First-principles data

When a free-standing HfO$_{2}$ slab (parent phase: antipolar orthorhombic Pbca, orientation: (001), cation layers: 6) (indices referred to a 10.0 × 5.2 × 5.0 Å cell, in-plane lattice parameters optimized, as-cut areas used, clean surfaces) is calculated with r²SCAN+rVV10 (remark: not checked against measurements), the mean effective coordination number CN_eff for cation plane 1 from the top surface and its counterpart from the bottom surface is 5.5, the mean effective coordination number CN_eff for cation plane 2 from the top surface and its counterpart from the bottom surface is 6.7 and the mean effective coordination number CN_eff for cation plane 3 from the top surface and its counterpart from the bottom surface is 6.8.
We ran r²SCAN+rVV10 on a free-standing (100) slab of tetragonal (P42/nmc) ZrO$_{2}$ with 8 cation layers (Miller indices refer to a 3.6 × 3.6 × 5.2 Å cell, 2 O per 37 Å² cell on each surface replaced by 2 F each) (remark: not checked against measurements) and found that its mean effective coordination number CN_eff for cation plane 1 from the top surface and its counterpart from the bottom surface is 5.3, its mean effective coordination number CN_eff for cation plane 2 from the top surface and its counterpart from the bottom surface is 7.0, its mean effective coordination number CN_eff for cation plane 3 from the top surface and its counterpart from the bottom surface is 6.9 and its mean effective coordination number CN_eff for cation plane 4 from the top surface and its counterpart from the bottom surface is 6.7.
We ran r²SCAN+rVV10 on a free-standing (110) slab of tetragonal (P42/nmc) Hf$_{0.5}$Zr$_{0.5}$O$_{2}$ with 6 cation layers (indexed on a 3.6 × 3.6 × 5.2 Å cell, Hf and Zr in alternate planes, at +3% biaxial strain, bare, held to its symmetry) (remark: not checked against measurements; keeps its phase only while its symmetry is held) and found that its mean effective coordination number CN_eff for cation plane 1 from the top surface and its counterpart from the bottom surface is 5.0, its mean effective coordination number CN_eff for cation plane 2 from the top surface and its counterpart from the bottom surface is 5.8 and its mean effective coordination number CN_eff for cation plane 3 from the top surface and its counterpart from the bottom surface is 5.9.
When a substrate-free alpha-Ga$_{2}$O$_{3}$ film (R$\bar{3}$c corundum) with (10$\bar{1}$0) orientation and 7 layers of cations (Miller indices referred to a 5.0 × 5.0 × 13.4 Å cell, clean surface) is calculated with r²SCAN+rVV10 (remark: not checked against measurements), the mean effective coordination number CN_eff for cation plane 1 from the top surface and its counterpart from the bottom surface is 3.8, the mean effective coordination number CN_eff for cation plane 2 from the top surface and its counterpart from the bottom surface is 5.1, the mean effective coordination number CN_eff for cation plane 3 from the top surface and its counterpart from the bottom surface is 5.5 and the mean effective coordination number CN_eff for cation plane 4 from the top surface and its counterpart from the bottom surface is 5.3.
We ran r²SCAN+rVV10 on a (110) slab in vacuum with 6 cation layers cleaved from bulk α-PbO$_{2}$-type SnO$_{2}$ (space group Pbcn) (Miller indices referred to a 4.7 × 5.7 × 5.2 Å cell, clean surface) (remark: not checked against measurements) and found that its mean effective coordination number CN_eff for cation plane 1 from the top surface and its counterpart from the bottom surface is 5.4, its mean effective coordination number CN_eff for cation plane 2 from the top surface and its counterpart from the bottom surface is 5.9 and its mean effective coordination number CN_eff for cation plane 3 from the top surface and its counterpart from the bottom surface is 6.0.